- Ti4ZrN5 (space group Immm): r2SCAN+rVV10 density of states within about 0.2 eV of the Fermi level 0.407 states/eV per atom